Computed values

| compound | space group | system | theory | average Al–C nearest-neighbor distance [Å] | average Ru–C nearest-neighbor distance [Å] |
|---|---|---|---|---|---|
| Al3.5Ru0.5C3 | R-3m, rhombohedral | randomly substituted solid solution | r²SCAN | 2.06 | 2.14 |